Calculated properties

At the LAK on r2SCAN geometries level, a metal with a share of the trapped electrons at an O vacancy (charge 0) in InGaZnO4 in the amorphous state (remark: such values missed their lab check; a learned potential made the glass; some sites may ionize in a larger cell; some sites include a lasting rearrangement of the glass) shows a size of the quadrupole coupling C_Q of ⁷¹Ga (mean over the 7 sites where it's bonded to 4 O) of 20.6 MHz.